Simulation summary

Within MACE-MPA-0 (machine-learned potential), the (010) surface plane of Sc₂TiRu₃Si₃ [Amm2, no. 38] (slab thickness = 5.8 Å) is found to have a surface energy γ of 2.0 J/m².

Within DFT (LDA), the neutral indium vacancy (V_In) (site 4 of 4) in In₇NP₆ [Imm2, no. 44] (supercell size: 28 atoms, reference: pure elements) (remark: doubtful: it includes the strain energy of another functional's geometry) is found to have an E_f of 4.2 eV.

Gold replacing copper (Au_Cu) (site 2 of 4) in ζ-Cu₁₀Sn₃ [P6₃/m, no. 176] (1 out of 20) was studied in SevenNet-l3i5 (machine-learned potential), where its substitution energy equals 0.1 eV.

NaLi₂MoO₃F₃ [R3, no. 146] was studied in DFT-PBEsol, where its mean high-frequency relative permittivity equals 2.821, its long-wavelength refractive index n_∞ averaged over polarisation directions equals 1.680 and its birefringence Δn (n_e − n_o) equals -0.128.

Within r²SCAN+rVV10, Y₂O₂Se [I4/mmm, no. 139] is found to have a volume of 17 Å³/atom.

Gallium replacing manganese (Ga_Mn) in YCuMnTe₃ [Cmcm, no. 63] (1 out of 6) was studied in r²SCAN+rVV10, where its substitution energy equals 0.6 eV.

A neutral cobalt-on-platinum antisite (Co_Pt) (next to 6 Co, 2 Pt and 4 Ta) in TiTaCo₄Pt₂ [Pmm2, no. 25] (supercell size: 32 atoms, reference: pure elements) was studied in MACE-MPA-0 (machine-learned potential), where its E_f equals 0.7 eV.

Within GFN1-xTB (tight binding), SnSi₆ [C2/m, no. 12] is found to have a computed ε(lowest unoccupied) − ε(highest occupied) of 0.064 eV.

Within BEEF-vdW, the (010) surface plane of GeSiCSn [Pmm2, no. 25] (slab thickness = 13.2 Å) (remark: doubtful: it includes the strain energy of another functional's geometry) is found to have a surface energy γ of 1.0 J/m².

Within PBEsol+DMFT, Si substituting for Co in B2 CoFe [Pm-3m] (1 in 16) is found to have a largest screened d-shell local moment in the paramagnetic phase of 2.399 μB and a largest equal-time local magnetic moment of any d shell of 2.672 μB.

Within AM05, antimony replacing selenium (Sb_Se) (site 4 of 4) in Mg₃Pb₄S₃Se₄ [Cm, no. 8] (1 out of 12) (remark: doubtful) is found to have a M_tot per cell of 0.000 μB and a max. atomic spin moment m_s of 0.000 μB.

Within hybrid DFT (HSE06), La₂CoRhO₆ [R-3, no. 148] is found to have a magnetic moment of 0.4 μB/atom.

Within EAM (force field), the (110) surface plane of L21 TaCo₂Al (slab thickness = 8.3 Å) is found to have a surface energy γ of 1.6 J/m².

The (100) surface plane of Zr₂NiCu [P2₁/m, no. 11] (slab thickness = 9.9 Å) was studied in DFT (r2SCAN), where its nearest-neighbor distance averaged over all atoms equals 2.558 Å, its slab thickness between the outermost nuclei equals 8.014 Å and its minimum interatomic distance equals 2.482 Å.

Within hybrid DFT (HSE06), ordered Ba₀.₅Ca₀.₅As [P-6m2, no. 187] is found to have a volume of 32 Å³/atom.

Within PBEsol+SOC, Li₂IrI₂Br₄ [C2/m, no. 12] is found to have a DOS within ~0.4 eV of E_F of 0.438 states/eV per atom.

Within DFT-PBEsol, the (010) surface plane of Fe₃Si₄ [C2/m, no. 12] (slab thickness = 5.4 Å) is found to have a computed VBM–CBM gap of 0.0 eV.

Within DFT-PBEsol, the (010) surface plane of Cd₅SSeTe₃ [Cm, no. 8] (slab thickness = 4.4 Å) is found to have a valence band maximum below the vacuum level of 5.6 eV.

Within PBEsol+DMFT, gold replacing cobalt (Au_Co) (next to 4 Al, 4 Co and 4 Ta) in TaNbCo₃Al₃ [P4mm, no. 99] (1 out of 12) is found to have a largest screened d-shell local moment in the paramagnetic phase of 0.495 μB and a largest equal-time local magnetic moment of any d shell of 1.757 μB.

Within DFT (r2SCAN), a neutral Ga vacancy (site 4 of 4) in Ga8P7As [R3] (32-atom cell) is found to have an average outward displacement of the defect's nearest neighbors of 0.060 Å and a maximum host-atom displacement of 0.477 Å.

Within PET-MAD-S 1.6+D3(BJ) (machine-learned potential), Rb₂KNaPb₄Sb₄ [Cm, no. 8] is found to have a shear modulus (VRH average) of 13.57 GPa, a Young's modulus (Voigt–Reuss–Hill average) of 33.96 GPa, a highest zone-center phonon frequency of the computed cell of 158.3 1/cm, a ΔE_mix vs. P3m1 RbKPb₂Sb₂ and P3m1 RbNaPb₂Sb₂ of 4.501 meV atom⁻¹, a ν_VRH of 0.252 and a polycrystalline longitudinal elastic wave velocity v_l of 2.651 km s⁻¹.

Within hybrid DFT (HSE06), tin replacing selenium (Sn_Se) in zinc-blende ZnSe (1 out of 16) (remark: doubtful) is found to have a computed largest E_g near the Fermi energy of 1.132 eV, a M_tot per cell of 0.250 μB and a max. atomic spin moment m_s of 0.068 μB. When undoped ZnSe (F-43m) is measured, the band gap is 2.8 eV (0 K).

Within hybrid DFT (HSE06), a (110)-oriented film of La₂AuGe (~10 Å thick, indexed on the ordered crystal's axes, outermost La replaced by Lu) is found to have an E_vac − E_F of 3.7 eV.

Ti₂W₅C₃N₄ [P3m1, no. 156] was studied in hybrid DFT (HSE06), where its C33 equals 819.8 GPa, its C44 equals 202.3 GPa and its ν_VRH equals 0.255.